formula & space group & theory & result \\
\hline
Co2IrPtTi2Zn2 & P-4m2, no. 115 & DFT (r2SCAN) & magnitude of the Ir quadrupole coupling constant 32.2 MHz; position of the highest-frequency peak in the iridium NQR spectrum 16.1 MHz \\
HgPuRbSe3 & Cmcm, no. 63 & r²SCAN+rVV10 & magnitude of the Hg quadrupole coupling constant 183 MHz; position of the highest-frequency peak in the mercury NQR spectrum 93.0 MHz \\
CuIr2Nb & I4/mmm, no. 139 & DFT (r2SCAN) & magnitude of the Ir quadrupole coupling constant 288 MHz; position of the highest-frequency peak in the iridium NQR spectrum 144 MHz \\
CaIrSn & P4/nmm & DFT (r2SCAN) & magnitude of the Ir quadrupole coupling constant 20.5 MHz; position of the highest-frequency peak in the iridium NQR spectrum 10.3 MHz \\